hexagonal Ti2ZrN [P63/mmc, No. 194]; DFT-r2SCAN; enthalpy of formation: -0.99 eV/atom
tetragonal Al2Ti3 [I4/mmm, No. 139], (103) facet; DFT-r2SCAN; WF: 3.84 eV
cubic Pb2Pt [Fm-3m, No. 225], (100) facet; DFT-r2SCAN; WF: 4.41 eV
tetragonal AlCuGeS4 [I-4, No. 82]; MPB, on r2SCAN with the gap of HSE06; minimum pitch between two waveguides at 1550 nm: 1711 nm
LiAsO3 [C2/c], temperature: 300; Boltzmann equation in PET-OMat, on a structure that the potential relaxed and DFT didn't; relative coherence contribution to the lattice thermal conductivity at 300 K (BTE, machine-learned potential): 11.01 %; τ_4ph⁻¹/τ_tot⁻¹ for heat-carrying phonons at T = 300 K (machine-learned potential, Boltzmann equation): 14.3 %; mean free path above which phonons carry half of the heat at 300 K (Boltzmann transport, machine-learned potential): 22.4 nm; κL along a at 300 K (MLIP, BTE): 3.00 W/(m·K); BTE-calculated LTC along the b axis at 300 K using a machine-learning force field (MLFF): 3.13 W/(m·K); lattice contribution to the c-axis thermal conductivity at 300 K from Boltzmann transport theory with a machine learning potential (MLP): 5.81 W/(m·K)
Ag2GeS3 [Cc], (11-1) surface; DFT-r2SCAN; specific surface energy: 0.36 J m-2
tetragonal Hg2AgBSe4 [I-4, No. 82]; DFT-HSE06; theoretical band gap: 0.65 eV
Ag2TcCl6 [R-3], (0001) surface; r2SCAN+rVV10; IP: 7.05 eV
orthorhombic Zn2Ag2La3Si4 [Immm, No. 71]; DFT-r2SCAN; theoretical band gap: 0.00 eV
tetragonal PtTeO4 [P42/m, No. 84]; DFT-r2SCAN; enthalpy of formation: -0.55 eV/atom
Fe2Si [P-3m1]; r2SCAN+DMFT at 600 K with a fixed double counting; relative change in resistivity for a tenfold reduction in the assumed scattering rate: 11 %; paramagnetic PF (DMFT, 600 K): 3.0 μW/(cm K²); DMFT-calculated κel at 600 K: 6.82 W/(m·K)
trigonal Mn2MgAs2 [P-3m1, No. 164]; r2SCAN, at 300 K with vibrations; r2SCAN volume at 300 K including vibrational effects: 19.76 Å3/atom